Computed values

[r2SCAN+D3(BJ)] YAl₆ in P4/nbm, Zr_Y defect, 1 out of 4: density of electronic states g(E) within roughly 0.4 eV on either side of the Fermi level = 0.301 states/eV per atom
[optB86b-vdW] Ti₄Nb₄Mo₇Pb in Imma, distant pair: density of electronic states g(E) within roughly 0.4 eV on either side of the Fermi level = 0.972 states/eV per atom
[r2SCAN+SOC] cupric oxide (CuO) in P4₂/mmc, Ga_Cu defect, 1 out of 16: density of electronic states g(E) within roughly 0.4 eV on either side of the Fermi level = 0.565 states/eV per atom
[HSEsol] HfPd₁₄Al in P4/mmm, V_Pd⁰ defect (site 3 of 5), supercell of 32 atoms: density of electronic states g(E) within roughly 0.4 eV on either side of the Fermi level = 0.630 states/eV per atom
[PBEsol] La₂Sc₃ in R3̄m: density of electronic states g(E) within roughly 0.4 eV on either side of the Fermi level = 1.363 states/eV per atom
[HSE12s] Ta₃V₈Au in P3m1, Vac_V⁰ defect (site 3 of 4), supercell of 36 atoms: density of electronic states g(E) within roughly 0.4 eV on either side of the Fermi level = 0.752 states/eV per atom
[BEEF-vdW] filled skutterudite SrRu₄Sb₁₂: density of electronic states g(E) within roughly 0.4 eV on either side of the Fermi level = 0.652 states/eV per atom
[r²SCAN] Sc2FeRh5B2 in P4/mbm, Ta substituting for Sc, 1 in 8: density of electronic states g(E) within roughly 0.4 eV on either side of the Fermi level = 0.390 states/eV per atom, spin polarization near E_F = -22.90 %, M_tot per cell = 18.11 μ_B, largest on-site spin moment = 3.487 μ_B
[HSEsol] Pt₈PdAl₂ in P1̄: density of electronic states g(E) within roughly 0.4 eV on either side of the Fermi level = 0.505 states/eV per atom
[vdW-DF2] Cu₂Al₃ in P3̄m1, Sc_Cu defect, 1 out of 18: density of electronic states g(E) within roughly 0.4 eV on either side of the Fermi level = 0.334 states/eV per atom
[LDA] V₆IrAl in Pm3̄: density of electronic states g(E) within roughly 0.4 eV on either side of the Fermi level = 1.017 states/eV per atom
[HSE06] RuCo₃NiAg₃ in P1: density of electronic states g(E) within roughly 0.4 eV on either side of the Fermi level = 0.336 states/eV per atom, spin polarization near E_F = -29.24 %, largest on-site spin moment = 2.174 μ_B